{"formula": "the reaction CH3* → CH2* + H* on Al/Cu-terminated θ-CuAl2(101)", "xc": "harmonic transition-state theory on r²SCAN+rVV10//rev-vdW-DF2", "remark": "the same calculation in rev-vdW-DF2 missed its lab check on barriers", "log10 of the forward rate constant in s⁻¹ at 200 °C": -0.6, "log10 of the forward rate constant in s⁻¹ at 300 °C": 1.6, "log10 of the forward rate constant in s⁻¹ at 400 °C": 3.2, "log10(k_rev/s⁻¹) at 300 °C, per site at unit coverages": 6.0}
{"formula": "germanium", "case": "substitutional Mn impurity, at the measured lattice, charge -1, spin 2, about Cs symmetry", "xc": "PBEsol on HSE06 geometries", "total spin population on the Ge atoms [electrons]": 0.07, "total spin population on the Mn atoms [electrons]": 3.93}
{"formula": "pseudomorphic Al0.25Ga0.75N on GaN(0001)", "case": "Al atom (bonded to 3 N at 1.87 to 1.90 Å; 1.9 Å from the defect's centre; 6.2 Å into the Al0.25Ga0.75N from the interface at the N face (000-1) of GaN) at an N vacancy (charge 0; spin moment 1 μB; 6.1 Å into the Al0.25Ga0.75N from the interface at the Ga face (0001) of GaN) in a stack", "xc": "PBEsol ΔSCF on HSE06 geometries", "remark": "atoms' shifts narrowly missed their lab check; one small model of the interface; the alloy is an ordered stand-in; includes a move of the unpaired electrons, which photoemission may not show; the frozen core made Al's shifts 12% off in test molecules", "Al 2p ΔBE, final-state part (with defect minus without, same atom) [eV]": -0.59}
{"formula": "molybdenum", "sg": "#229", "case": "B-F pair, with B interstitial and F substituting off-center for Mo,, 108-site supercell, 3.09 Å apart, sharing 2 host neighbours, B beside 6 Mo, F beside 5 Mo", "xc": "r2SCAN", "change in relaxation volume upon pair formation [Å3]": 0.3, "greatest distance moved by a host atom [Å]": 0.44, "partial charge on boron from Bader analysis [e]": -1.01, "minimum B-Mo distance [Å]": 1.98, "partial charge on fluorine from Bader analysis [e]": -0.80, "minimum F-Mo distance [Å]": 2.19}
{"formula": "Cl-decorated (10-13)[1-210] symmetric tilt grain boundary in hcp Ru", "case": "substituting for Ru, 4.5 solute atoms per nm²", "xc": "r2SCAN", "minimum Cl-Ru distance [Å]": 2.35, "shortest chlorine-chlorine distance [Å]": 2.70, "Cl solute Bader net charge [e]": -0.52, "additional expansion perpendicular to the boundary plane vs. the clean boundary [Å]": 0.01}
{"formula": "amorphous In-Zn-O with In:Zn = 1:1", "case": "In atom (bonded to 6 O at 2.09 to 2.27 Å), defect-free, quenched sample 7", "xc": "HSE06 on r²SCAN geometries", "remark": "such values missed their lab check, which had only other elements; a learned potential made the glass", "C_Q (e²qQ/h) of ¹¹⁵In [MHz]": 172}
{"formula": "β-Si3N4(0001) with 6.0 NH2 and 6.0 NH per nm²", "case": "band of the antisymmetric N-H stretch of weakly hydrogen-bonded NH2 bonded to Si (5 modes per cell) at the reacting site after the step N-H* + MoF6 → N-MoF5* + HF, 1.5 nm² cell", "xc": "rev-vdW-DF2", "remark": "not checked against measurements; other bonds also changed, which the equation doesn't show; the product may have lower forms", "IR intensity per cell with the field normal to the surface [km/mol]": 14}
{"formula": "bare Cu(100)", "case": "ordered monolayer of the sulfonic acid C4H10O3S (R-SO3H → RSO3* + ½ H2, R = butyl)", "xc": "r²SCAN+rVV10 on rev-vdW-DF2 geometries", "remark": "not checked against measurements; a small difference, which magnifies errors", "ΔE_rxn per additional molecule for a coverage change from 3.94 to 4.51 nm⁻² (exothermic if negative) [eV]": -2.0, "ΔE_rxn per additional molecule for a coverage change from 4.51 to 5.26 nm⁻² (exothermic if negative) [eV]": -1.1}